First-principles data

Compound, Case, Method, Remark, "Common logarithm of the reaction probability per surface collision from the gas phase at 300 °C, layer blocking not included"
CH3OH(ads) → CH3O(ads) + H(ads) on Mo(321) at a PhEt precoverage of 1.2 nm⁻², "1.67 nm² cell, PhEt: ethylbenzene", harmonic transition-state theory on r2SCAN+rVV10//rev-vdW-DF2, the same calculation in rev-vdW-DF2 missed its lab check on clean surfaces' barriers; any barrier to entering the layer is left out, 0.0
"loss of one H atom from adsorbed (CH3)3CNH2 to the Ru(0001) surface, leaving CH3C(CH2)(CH3)NH2* and H*, at a PF3 precoverage of 2.9 per nm²", surface cell area 1.02 nm², harmonic transition-state theory on r2SCAN+rVV10//rev-vdW-DF2, "the same calculation in rev-vdW-DF2 missed its lab check on clean surfaces' barriers; any barrier to entering the layer is left out; may be too fast, as any rise to the separated fragments isn't counted", 0.0
reaction Ir(EtCp)(cod)* → Ir(cyclo[CCH2CH2CHCHCH2CH2CH])(EtCp)* + H* on Ir(111) precovered with 3.7 CO per nm², "1.61 nm² cell, cod: 1,5-cyclooctadiene", harmonic transition-state theory on optB88-vdW//rev-vdW-DF2, "the same calculation in rev-vdW-DF2 missed its lab check on clean surfaces' barriers; any barrier to entering the layer is left out; may be too fast, as any rise to the separated fragments isn't counted", 0.0